First-principles data

reduced-density amorphous InGaZnO4 (ρ = 4.75 g cm⁻³), In atom (bonded to 6 O; 3.96 Å from the defect) at an O vacancy (charge 0; the missing O was bonded to 1 In, 1 Ga and 2 Zn; nearest metals Zn at 2.1 Å, Ga at 2.2 Å, In at 2.3 Å, Zn at 2.4 Å and Zn at 3.0 Å) | r2SCAN (remark: not checked against measurements; a learned potential made the glass; with the core hole its sign may differ) | initial-state In 1s binding-energy shift (relative to its element's mean in the defect-free film) 0.22 eV | initial-state In 1s binding-energy shift (relative to the same atom without the defect) 0.02 eV
amorphous In-Ga-Zn-O (In:Ga:Zn = 10:1:1), In atom (bonded to 5 O; to 6 O without the defect; 3.40 Å from the defect) at interstitial H (charge -1; as a hydroxyl; nearest metals In at 2.6 Å, In at 2.6 Å, In at 2.6 Å, In at 2.7 Å and In at 3.4 Å) | r2SCAN (remark: not checked against measurements; a learned potential made the glass; it may ionize in a larger cell; metals trap two of the electrons, and in HSE06 such forms are almost never as stable as charge +1; without the cell's charged background, about 0.2 eV higher per unit of positive charge; with the core hole its sign may differ) | initial-state In 1s binding-energy shift (relative to its element's mean in the defect-free film) 0.05 eV | initial-state In 1s binding-energy shift (relative to the same atom without the defect) 0.09 eV
amorphous In-Ga-Zn-O (In:Ga:Zn = 2:1:1), In atom (bonded to 5 O; 3.61 Å from the defect) at an O vacancy (charge 0; the missing O was bonded to 4 In; nearest metals In at 1.7 Å, In at 1.9 Å, In at 2.4 Å, In at 2.7 Å and In at 3.6 Å) | r2SCAN (remark: not checked against measurements; a learned potential made the glass; with the core hole its sign may differ) | initial-state In 1s binding-energy shift (relative to its element's mean in the defect-free film) -0.10 eV | initial-state In 1s binding-energy shift (relative to the same atom without the defect) -0.10 eV
amorphous In-Ga-Zn oxide (In:Ga:Zn = 3:1:1), In atom (with a share of the trapped electrons; neighbours O at 2.16, 2.19, 2.29 and 2.33 Å; nearest metal In at 2.81 Å; 3.61 Å from the defect) at interstitial H (charge -1; as a hydroxyl; nearest metals In at 2.5 Å, Zn at 2.7 Å, In at 2.7 Å, In at 2.8 Å and In at 3.1 Å) | r2SCAN (remark: not checked against measurements; a learned potential made the glass; it may ionize in a larger cell; metals trap two of the electrons, and in HSE06 such forms are almost never as stable as charge +1; includes a lasting rearrangement of the glass; without the cell's charged background, about 0.2 eV higher per unit of positive charge; with the core hole its sign may differ) | initial-state In 1s binding-energy shift (relative to its element's mean in the defect-free film) 0.27 eV | initial-state In 1s binding-energy shift (relative to the same atom without the defect) 0.16 eV
amorphous In-Ga-Zn-O (In:Ga:Zn = 1:2:1), In atom (bonded to 5 O; to 4 O without the defect; 3.92 Å from the defect) at an O vacancy holding one H (charge -1; as H on metal; the missing O was bonded to 2 In and 1 Ga; nearest metals Ga at 1.6 Å, In at 1.9 Å, In at 2.3 Å, In at 3.2 Å and Zn at 3.3 Å) | r2SCAN (remark: not checked against measurements; a learned potential made the glass; metals trap two of the electrons, and in HSE06 such forms are almost never as stable as charge +1; without the cell's charged background, about 0.2 eV higher per unit of positive charge; with the core hole its sign may differ) | initial-state In 1s binding-energy shift (relative to its element's mean in the defect-free film) 0.38 eV | initial-state In 1s binding-energy shift (relative to the same atom without the defect) 0.10 eV
amorphous In-Ga-Zn-O (In:Ga:Zn = 4:2:3), In atom (neighbours O at 2.07, 2.17, 2.18, 2.23, 2.26 and 2.35 Å; nearest metal Zn at 3.17 Å; 2.71 Å from the defect) at interstitial H (charge +1; as a hydroxyl; nearest metals In at 2.6 Å, In at 2.6 Å, In at 2.7 Å, Ga at 2.8 Å and In at 3.0 Å) | r2SCAN (remark: not checked against measurements; a learned potential made the glass; without the cell's charged background, about 0.2 eV higher per unit of positive charge; with the core hole its sign may differ) | initial-state In 1s binding-energy shift (relative to its element's mean in the defect-free film) 0.25 eV | initial-state In 1s binding-energy shift (relative to the same atom without the defect) 0.41 eV
amorphous indium-gallium oxide (3:1 In:Ga), In atom (bonded to 5 O; 3.52 Å from the defect) at an O vacancy (charge 0; the missing O was bonded to 1 In and 2 Ga; nearest metals Ga at 2.0 Å, In at 2.0 Å, Ga at 2.7 Å, Ga at 3.2 Å and In at 3.5 Å) | r2SCAN (remark: not checked against measurements; a learned potential made the glass; with the core hole its sign may differ) | initial-state In 1s binding-energy shift (relative to its element's mean in the defect-free film) 0.06 eV | initial-state In 1s binding-energy shift (relative to the same atom without the defect) 0.07 eV
amorphous In2O3, In atom (bonded to 5 O; to 6 O without the defect; 2.14 Å from the defect) at an O vacancy (charge 0; the missing O was bonded to 4 In; nearest metals In at 1.6 Å, In at 2.1 Å, In at 2.1 Å and In at 2.7 Å) | r2SCAN (remark: not checked against measurements; a learned potential made the glass; it may ionize in a larger cell; with the core hole its sign may differ) | initial-state In 1s binding-energy shift (relative to its element's mean in the defect-free film) 0.15 eV | initial-state In 1s binding-energy shift (relative to the same atom without the defect) 0.33 eV